DFT results

| crystal | space group | case | theory | remark | result |
|---|---|---|---|---|---|
| ordered InAs0.5Sb0.5 | I-42d | phosphorus incorporated on the arsenic sublattice (P_As), site fraction 1/8 | r2SCAN | - | a-axis lattice constant 6.331 angstrom; unit cell dimension c 12.57 angstrom; ⟨d⟩ from the doped site to its 4 NNs 2.592 angstrom; volume change per atom -0.728 % |
| Ge2Si2C | Imm2 | - | r2SCAN | - | calculated energy gap 0.0 eV |
| MgScNi | Cmcm | (001) surface, 5.7 Å film | r²SCAN+rVV10 | - | density of states N(E) averaged over approximately E_F ± 0.2 eV 0.763 states/eV per atom |
| TaNb4N5 | Cm | - | PBEsol | - | ΔH_f -1.4 eV per atom |
| BiVO4 | C2 | (100) surface, 9.5 Å film | PBEsol | - | surface energy γ 0.4 J m-2 |
| Al23Co14Ge | P1 | - | LDA | - | density of states N(E) averaged over approximately E_F ± 0.4 eV 0.567 states/eV per atom |
| InCsBr3 | I4/mmm | - | HSE06 | - | calculated maximum gap around the Fermi energy 1.617 eV; calculated HOMO-LUMO gap 1.617 eV |
| L10 NiFe | - | (110)-oriented surface, 5.2 Å slab | PBEsol+SOC | - | magnetization M 1.7 μ_B/atom |
| Fe2Mn5 | C2/c | (001)-oriented surface, 6.2 Å slab | MEAM (force field) | - | surface energy γ 1.8 J m-2 |
| ordered Pt3Al0.5Ga0.5 | I-42m | - | SCAN | - | density of states N(E) averaged over approximately E_F ± 0.4 eV 0.467 states/eV per atom |
| double perovskite IrLuBa2O6 | - | lead incorporated on the iridium sublattice (Pb_Ir), site fraction 1/4 | LDA | doubtful: it includes the strain energy of another functional's geometry | substitution energy 1.2 eV |
| Ta2O5 | Pmmn | Ge substituting for O (site 1 of 3), 2.5% Ge | r2SCAN | - | a-axis lattice constant 3.824 angstrom; b-axis length 13.26 angstrom; unit cell dimension c 3.875 angstrom; ⟨d⟩ from the doped site to its 2 NNs 2.386 angstrom; volume change per atom 1.589 % |
| Co2La | Fd-3m | - | r2SCAN | doubtful | density of states N(E) averaged over approximately E_F ± 0.4 eV 0.782 states/eV per atom; spin polarisation in the vicinity of the Fermi level -43.44 %; highest spin magnetic moment among all atomic sites 0.997 Bohr magnetons |
| B2 CuPd | Pm-3m | platinum incorporated on the copper sublattice (Pt_Cu), site fraction 1/16 | r²SCAN+SOC | - | substitution energy 0.5 eV |
| Sc4YN5 | C2/m | neutral scandium vacancy (V_Sc) (site 2 of 2), cell size N_atoms = 30 | PBEsol | doubtful: the moment doesn't fit the electron count, so bands are partly filled on this k-mesh | net spin magnetisation per cell 1.138 Bohr magnetons; highest spin magnetic moment among all atomic sites 0.148 Bohr magnetons |
| TaNbMoP3 | P3m1 | Te substituting for P (next to 3 Nb and 3 Ta), 1 in 12 | LAK | - | density of states N(E) averaged over approximately E_F ± 0.4 eV 0.366 states/eV per atom |